Calculated properties

At the PBEsol+DMFT level, Pb2FeTaO6 (Pmm2) (+1% uniaxial strain along [001]) (remark: not the ground state) shows a largest lasting moment of a d shell in the paramagnet of 4.676 μB and a largest instantaneous moment of a d shell of 4.706 μB.
According to PBEsol+DMFT, Co2Ag3Al3 (P4/mmm) has a largest lasting moment of a d shell in the paramagnet of 0.388 μB, a largest instantaneous moment of a d shell of 1.381 μB and a mass enhancement of the quasiparticles of 1.674.
According to PBEsol+DMFT, FePd3Ag (Cmcm) has a largest lasting moment of a d shell in the paramagnet of 3.030 μB and a largest instantaneous moment of a d shell of 3.119 μB.
At the PBEsol+DMFT level, Ti3PtO (Pm-3m) shows a largest lasting moment of a d shell in the paramagnet of 0.249 μB, a largest instantaneous moment of a d shell of 1.602 μB and a mass enhancement of the quasiparticles of 1.335.
According to PBEsol+DMFT, MnVSe3 (P21/m) has a largest lasting moment of a d shell in the paramagnet of 3.769 μB and a largest instantaneous moment of a d shell of 3.909 μB.
According to PBEsol+DMFT, MgTi3Pt4 (R-3m) has a largest lasting moment of a d shell in the paramagnet of 0.201 μB, a largest instantaneous moment of a d shell of 1.594 μB and a mass enhancement of the quasiparticles of 1.148.
According to PBEsol+DMFT, Hf3Ru4Sb (R-3m) has a largest lasting moment of a d shell in the paramagnet of 0.186 μB, a largest instantaneous moment of a d shell of 1.463 μB and a mass enhancement of the quasiparticles of 1.184.
At the PBEsol+DMFT level, NiCu4Al2 (R-3m) shows a largest lasting moment of a d shell in the paramagnet of 0.049 μB, a largest instantaneous moment of a d shell of 0.945 μB and a mass enhancement of the quasiparticles of 1.068.
According to PBEsol+DMFT, MgMnRhPt (F-43m) has a largest lasting moment of a d shell in the paramagnet of 3.957 μB and a largest instantaneous moment of a d shell of 4.057 μB.
According to PBEsol+DMFT, TaRh2B4 (Immm) has a largest lasting moment of a d shell in the paramagnet of 0.041 μB, a largest instantaneous moment of a d shell of 1.259 μB and a mass enhancement of the quasiparticles of 1.054.
According to PBEsol+DMFT, Co2AgCu (I-4m2) has a largest lasting moment of a d shell in the paramagnet of 1.118 μB, a largest instantaneous moment of a d shell of 1.702 μB and a mass enhancement of the quasiparticles of 3.320.
At the PBEsol+DMFT level, HfCo2P2 (P-3m1) shows a largest lasting moment of a d shell in the paramagnet of 0.138 μB, a largest instantaneous moment of a d shell of 1.378 μB and a mass enhancement of the quasiparticles of 1.229.
According to PBEsol+DMFT, NiWAs2 (P63/mmc) (lattice fixed to that of NiWP2) has a largest lasting moment of a d shell in the paramagnet of 0.000 μB, a largest instantaneous moment of a d shell of 0.968 μB and a mass enhancement of the quasiparticles of 1.069.
According to PBEsol+DMFT, Ba2CaCu2Tl2O8 (I4/mmm) (+0.8% uniaxial strain along [100]) has a largest lasting moment of a d shell in the paramagnet of 0.134 μB, a largest instantaneous moment of a d shell of 0.728 μB and a mass enhancement of the quasiparticles of 1.445.
According to PBEsol+DMFT, MgTi2TaO6 (R3) (-0.8% (0001) biaxial strain) has a largest lasting moment of a d shell in the paramagnet of 0.613 μB, a largest instantaneous moment of a d shell of 1.467 μB and a mass enhancement of the quasiparticles of 1.544.
According to PBEsol+DMFT, MgLa2CoO6 (R-3) has a largest lasting moment of a d shell in the paramagnet of 0.984 μB and a largest instantaneous moment of a d shell of 1.532 μB.
According to PBEsol+DMFT, LuMn2Sn2 (I4/mmm) (-1.5% (100) biaxial strain) (remark: not the ground state) has a largest lasting moment of a d shell in the paramagnet of 3.070 μB and a largest instantaneous moment of a d shell of 3.325 μB.
According to PBEsol+DMFT, MgCo2Si (Fm-3m) has a largest lasting moment of a d shell in the paramagnet of 0.159 μB, a largest instantaneous moment of a d shell of 1.307 μB and a mass enhancement of the quasiparticles of 1.406.
According to PBEsol+DMFT, Mn2Al (I4/mmm) has a largest lasting moment of a d shell in the paramagnet of 0.357 μB, a largest instantaneous moment of a d shell of 2.003 μB and a mass enhancement of the quasiparticles of 1.474.
According to PBEsol+DMFT, HfCoNi4 (F-43m) (lattice fixed to that of HfPtNi4) has a largest lasting moment of a d shell in the paramagnet of 1.597 μB and a largest instantaneous moment of a d shell of 1.842 μB.
According to PBEsol+DMFT, ScNbZn4 (F-43m) has a largest lasting moment of a d shell in the paramagnet of 1.075 μB, a largest instantaneous moment of a d shell of 2.090 μB and a mass enhancement of the quasiparticles of 1.442.
At the PBEsol+DMFT level, Mn2NbS4 (C2/m) shows a largest lasting moment of a d shell in the paramagnet of 2.720 μB and a largest instantaneous moment of a d shell of 3.102 μB.
At the PBEsol+DMFT level, MnSn6 (Cmcm) (at a pressure of 1 GPa) shows a largest lasting moment of a d shell in the paramagnet of 3.463 μB and a largest instantaneous moment of a d shell of 3.624 μB.
According to PBEsol+DMFT, LiVSe2 (P-3m1) (at a pressure of 4 GPa) has a largest lasting moment of a d shell in the paramagnet of 1.850 μB, a largest instantaneous moment of a d shell of 2.399 μB and a mass enhancement of the quasiparticles of 3.331.
At the PBEsol+DMFT level, Sc3NiZn2 (P-3m1) shows a largest lasting moment of a d shell in the paramagnet of 0.084 μB, a largest instantaneous moment of a d shell of 1.022 μB and a mass enhancement of the quasiparticles of 1.068.
At the PBEsol+DMFT level, Pt5Ni4Ag (P4/mmm) shows a largest lasting moment of a d shell in the paramagnet of 0.345 μB, a largest instantaneous moment of a d shell of 1.067 μB and a mass enhancement of the quasiparticles of 1.560.
At the PBEsol+DMFT level, LiNbPtZn (F-43m) shows a largest lasting moment of a d shell in the paramagnet of 0.000 μB and a largest instantaneous moment of a d shell of 1.781 μB.
According to PBEsol+DMFT, SiMnSe4 (C2/m) (+1% (100) biaxial strain) has a largest lasting moment of a d shell in the paramagnet of 3.155 μB and a largest instantaneous moment of a d shell of 3.391 μB.
According to PBEsol+DMFT, Ti3TaTl2C2 (P3m1) has a largest lasting moment of a d shell in the paramagnet of 0.098 μB, a largest instantaneous moment of a d shell of 1.565 μB and a mass enhancement of the quasiparticles of 1.088.
According to PBEsol+DMFT, manganese selenide (P-3m1) (-2% (0001) biaxial strain) has a largest lasting moment of a d shell in the paramagnet of 4.727 μB and a largest instantaneous moment of a d shell of 4.755 μB.
According to PBEsol+DMFT, Mn3IrCu2Al3 (P-62m) (at a pressure of 12 GPa) has a largest lasting moment of a d shell in the paramagnet of 3.171 μB and a largest instantaneous moment of a d shell of 3.394 μB.
At the PBEsol+DMFT level, Al2VCr2N5 (R3m) (on the lattice of Hf2VCr2N5) shows a largest lasting moment of a d shell in the paramagnet of 2.950 μB and a largest instantaneous moment of a d shell of 3.144 μB.